Simulation summary

Calculations on the Rh-Zn-Al compound RhZn2Al6 (space group P-62m, hexagonal) with MACE-MPA-0 (machine-learned potential) yield a Voigt–Reuss–Hill shear modulus of 30.07 GPa, an aggregate Young's modulus Y (VRH) of 80.87 GPa, a c11 of 152.9 GPa, a c12 of 75.42 GPa, a c13 of 67.54 GPa and a c33 of 89.82 GPa.
Calculations on Ti6Mo2Cu3Ni (space group I4mm) with EAM (force field) yield a Voigt–Reuss–Hill shear modulus of 53.73 GPa, an aggregate Young's modulus Y (VRH) of 141.6 GPa, a frequency of the highest optical mode at Γ in the computed cell of 283.2 1/cm, a ν_H of 0.318, a polycrystalline longitudinal sound velocity of 5.527 km/s and a transverse wave speed c_T in a polycrystalline solid of 2.858 km/s.